We ran revM11 on CdSb2Sr2 (Cmc21) (under uniaxial strain of +1% in the [001] direction, other dimensions fixed) and found that its theoretical band gap is 5.1 eV.

When CsI5In4 (I4/m) is calculated with rev-vdW-DF2 (remark: doubtful: it includes the strain energy of another functional's geometry), the formation energy is -0.9 eV per atom.